With r2SCAN meta-GGA, we obtain for F on O's site in amorphous In-Zn oxide (In:Zn = 1:3) (at an O site originally bonded to Zn at 2.02 Å, In at 2.11 Å, In at 2.11 Å, In at 2.45 Å, Fermi level at the conduction band minimum, against ½F2 and ½O2) (remark: a learned potential made the glass; not checked against measurements; one site in one model) a formation energy (charge +1) of -1.57 eV.
With DFT (PBEsol), we obtain for the Σ29 (520)[001] symmetric tilt grain boundary in CsCl-type NiAl (remark: not checked against measurements) a work of separation of 3.45 J/m².
With DFT-LDA, we obtain for monoclinic Hf0.5Zr0.5O2 of space group P21/c doped with Y (6.25% of cation sites) and Ge (3.12% of cation sites), compensated by vacancies on 1.56% of O sites (stress-free, Zr15Hf14Y2GeO63 SQS supercell, one configuration) (remark: not checked against measurements) an energy relative to the polar Pca21 phase of -29.2 meV per formula unit.
Calculations on the reaction [C4H9S]* + Ru(tmm)(CO)3 → [C4H9S]Ru(tmm)(CO)2* + CO (Ru(tmm)(CO)3 = tricarbonyl(trimethylenemethane)ruthenium) at a full inhibitor layer of butanethiol (bound by BuSH + OH* → C4H9S* + H2O; 2.7 per nm²), less one molecule per cell, on amorphous TiO2 with 4.1 OH per nm² (1.46 nm² cell) with rev-vdW-DF2//r2SCAN+rVV10 (remark: not checked against measurements; from a constrained structure, not a true saddle; one patch of a glass that a learned potential made) yield a transition-state energy (relative to the separated reactants) of 0.42 eV and an activation barrier (from the adsorbed state) of 0.96 eV.